Simulation summary

[MACE-MPA-0+D3(BJ) (machine-learned potential)] CuAlTi2O6 [R3], -1% uniaxial strain along [1-100]: lowest ω_opt(Γ) (< 0 if imaginary) = 84.31 cm⁻¹
[PBE] nitratine (NaNO3), -3% biaxial strain in the (0001) plane: lowest ω_opt(Γ) (< 0 if imaginary) = 60.47 cm⁻¹, mean high-frequency relative permittivity = 2.230, direction-averaged n(0) = 1.493, optical anisotropy Δn (ne − no) = -0.227 [experiment: unstrained NaNO3 (nitratine, R-3c): refractive index = 1.5 (at 589 nm, mean refractive index); unstrained NaNO3 (soda-niter, R-3c): size of the birefringence = 0.251 (single crystal, at 589 nm)]
[PET-MAD-S 1.6 (machine-learned potential)] Si2GeSn [Pmm2, orthorhombic], +4.5% shear strain between [100] and [001]: lowest ω_opt(Γ) (< 0 if imaginary) = 90.30 cm⁻¹
[PBE] SnSi2Ge3 [I-4m2, tetragonal], +3% biaxial strain in the (001) plane, other dimensions held: lowest ω_opt(Γ) (< 0 if imaginary) = 65.28 cm⁻¹
[r2SCAN] PbSiGe2 [P-4m2], on the lattice of SnSiGe2: lowest ω_opt(Γ) (< 0 if imaginary) = 45.90 cm⁻¹
[EAM (force field)] W3Cu2Al4 [C222, orthorhombic]: lowest ω_opt(Γ) (< 0 if imaginary) = 50.89 cm⁻¹
[LDA] KCdSb [P4/nmm], -1% biaxial strain in the (001) plane (remark: doubtful: the k-mesh, or the interpolation on it, may be too coarse): lowest ω_opt(Γ) (< 0 if imaginary) = 28.57 cm⁻¹
[rev-vdW-DF2] Li2AgAl [F-43m]: lowest ω_opt(Γ) (< 0 if imaginary) = 170.1 cm⁻¹
[SevenNet-l3i5 (machine-learned potential)] Y2NClI2 [P-4m2, tetragonal]: lowest ω_opt(Γ) (< 0 if imaginary) = -210.7 cm⁻¹
[PBEsol] Mg4HfSiO8 [F-43m, cubic]: lowest ω_opt(Γ) (< 0 if imaginary) = 149.2 cm⁻¹, mean high-frequency relative permittivity = 3.342, direction-averaged n(0) = 1.828, optical anisotropy Δn (ne − no) = 0.000
[r2SCAN] InSb [P63mc, hexagonal], on the lattice of GaSb: lowest ω_opt(Γ) (< 0 if imaginary) = -28.51 cm⁻¹
[PET-MAD-S 1.6 (machine-learned potential)] cubic BaZrO3 [Pm-3m, cubic], +2.4% uniaxial strain along [111], other dimensions held: lowest ω_opt(Γ) (< 0 if imaginary) = 79.76 cm⁻¹
[PBE] HgZn3S4 [P3m1, trigonal], +0.75% biaxial strain in the (0001) plane: lowest ω_opt(Γ) (< 0 if imaginary) = 32.38 cm⁻¹
[PET-OMAD-S (machine-learned potential)] MoAg [Cmmm, orthorhombic], +2% uniaxial strain along [001]: lowest ω_opt(Γ) (< 0 if imaginary) = 38.44 cm⁻¹
[PET-MAD-S 1.6 (machine-learned potential)] HfNb3N4 [R-3m]: lowest ω_opt(Γ) (< 0 if imaginary) = -114.0 cm⁻¹
[PBEsol] CdZn3O4 [P3m1, trigonal], +1.5% uniaxial strain along [0001]: lowest ω_opt(Γ) (< 0 if imaginary) = 44.61 cm⁻¹
[PET-MAD-S 1.6 (machine-learned potential)] WTi2V2C5 [R3m, rhombohedral]: lowest ω_opt(Γ) (< 0 if imaginary) = 74.06 cm⁻¹
[r2SCAN+D3(BJ)] La2ReO5 [P4/n, tetragonal]: lowest ω_opt(Γ) (< 0 if imaginary) = 69.26 cm⁻¹
[PBE+D3(BJ)] Ga2PSb [P-4m2], +3% biaxial strain in the (001) plane, other dimensions held: lowest ω_opt(Γ) (< 0 if imaginary) = 72.23 cm⁻¹
[PET-OMat-S (machine-learned potential)] WNi [P4/mmm], -1.2% biaxial strain in the (001) plane: lowest ω_opt(Γ) (< 0 if imaginary) = 164.5 cm⁻¹
[PET-OMat-S (machine-learned potential)] Mg3Cd3S5Se [P3m1, trigonal]: lowest ω_opt(Γ) (< 0 if imaginary) = 26.69 cm⁻¹
[PET-OMat-S (machine-learned potential)] HfTi2NiSi4 [Pm]: lowest ω_opt(Γ) (< 0 if imaginary) = 101.9 cm⁻¹
[PBE] VNbCB [R3m, rhombohedral]: lowest ω_opt(Γ) (< 0 if imaginary) = 199.5 cm⁻¹
[PET-OMat-S (machine-learned potential)] TaWS4, sheet, +3.6% biaxial strain in its plane: lowest ω_opt(Γ) (< 0 if imaginary) = 107.9 cm⁻¹